ZrMo3S8 [Imm2]; rev-vdW-DF2 (remark: doubtful: the average over energy may be far from the value at the Fermi level itself, and can even change the other way); electronic DOS in a window of about ±0.4 eV centered on the Fermi energy: 0.311 states/eV per atom
K<sub>4</sub>NaLiB<sub>2</sub>P<sub>4</sub> [No. 8]; PET-OMAD-S (machine-learned potential); mean atomic volume: 25 A^3/atom
LiAs<sub>3</sub>O<sub>8</sub> [No. 12], +3% (001) biaxial strain; DD-r²SCANH; theoretical band-gap energy: 3.9 eV
Ti<sub>2</sub>Cu<sub>3</sub>Al [No. 65]; optB88-vdW; net magnetization: 0.2 μB per atom
OsS2Cl12 [C2/m]; rVV10; mean atomic volume: 26 A^3/atom
Ti2RuNi2Si5 [I4mm], I4mm order with 69% unlike pairs; r2SCAN; electronic DOS in a window of about ±0.4 eV centered on the Fermi energy: 0.446 states/eV per atom; energy relative to the P4/mmm ordering: 7.800 meV/atom
LiZrCoSi [No. 216]; MACE-MPA-0+D3(BJ) (machine-learned potential); bulk modulus: 196 GPa
BaSn<sub>2</sub>Te<sub>3</sub> [No. 164], P-3m1 ordered phase, 17% dissimilar pairs; HSE06; mean atomic volume: 36 A^3/atom
antimony telluride [No. 167], uniaxial [1-100] strain of +2%; PBEsol; strain energy: -1.271 meV/atom; uniaxial stress σ (positive in tension): 0.164 GPa
NiCu<sub>4</sub>Ag<sub>4</sub> [No. 139]; PET-OMat-S (machine-learned potential); bulk modulus: 117 GPa
W<sub>3</sub>Mo<sub>3</sub>Pt<sub>2</sub> [No. 115], +2.4% (001) biaxial strain; EAM (force field); mean atomic volume: 17 A^3/atom
La<sub>2</sub>YAlO<sub>6</sub> [No. 148]; PBEsol; formation energy from the elements: -3.4 eV per atom
Cu<sub>2</sub>Se<sub>3</sub> [No. 166], lattice fixed to that of Cu<sub>2</sub>Te<sub>3</sub>; PBEsol+DMFT; largest paramagnetic-state d-shell local moment at long times: 0.015 μ_B; largest instantaneous d-shell magnetic moment: 0.495 μ_B; quasiparticle mass enhancement 1/Z: 1.009
MnFePdNi<sub>9</sub> [No. 99]; WC; electronic DOS in a window of about ±0.4 eV centered on the Fermi energy: 1.138 states/eV per atom; spin polarisation of the electronic states near the Fermi level: -34.95 %; largest single-site spin moment (m<sub>max</sub>): 3.231 μ_B
Fe<sub>7</sub>Co [No. 47]; MACE-MPA-0 (machine-learned potential); formation energy from the elements: 0.0 eV per atom
Hf4Fe4Cu2Rh2AlIn3 [Fmm2], -1% biaxial strain in the (001) plane; HSE12s; theoretical band-gap energy: 0.0 eV
SnSb<sub>4</sub>Se<sub>7</sub> [No. 164]; rev-vdW-DF2; mean atomic volume: 27 A^3/atom
Ag<sub>2</sub>ZrWO<sub>6</sub> [No. 146]; r2SCAN; electron effective mass: 1.30 m_0
Ba<sub>2</sub>OsBiO<sub>6</sub> [No. 148]; MACE-MPA-0 (machine-learned potential); min. optical phonon freq. at Γ (imag. as negative): 47.18 1/cm
Hf<sub>2</sub>OsAl<sub>3</sub> [No. 194]; PBEsol; min. optical phonon freq. at Γ (imag. as negative): 81.67 1/cm
MgCdSi2As4 [Aem2]; PBEsol; formation energy from the elements: -0.1 eV per atom
Co<sub>2</sub>AuSn [No. 123]; PBEsol; longitudinal wave velocity of the polycrystalline aggregate: 4.735 km s⁻¹; polycrystalline transverse sound velocity: 2.443 km s⁻¹; Debye temperature Θ<sub>D</sub> from the average sound velocity: 337.6 K
VPd2Cu [Fmmm]; OFR2 (remark: doubtful: it includes the strain energy of another functional's geometry); formation energy from the elements: -0.2 eV per atom
TaMo2Se4Te2 [P3m1]; rev-vdW-DF2; mean atomic volume: 23 A^3/atom